r²SCAN run on GaCuPtMn (space group #216) finished: Bader partial charge averaged over Mn sites = 0.88 e, Bader partial charge averaged over Pt sites = -1.34 e, Bader partial charge averaged over Cu sites = -0.03 e, Bader partial charge averaged over Ga sites = 0.50 e
r²SCAN run on PtW4Ta5 (space group #123) finished: Bader partial charge averaged over Ta sites = 0.86 e, Bader partial charge averaged over W sites = -0.69 e, Bader partial charge averaged over Pt sites = -1.52 e